At the r²SCAN level, LaCoC2 (Amm2) shows a net magnetization of 0.00 μB per atom.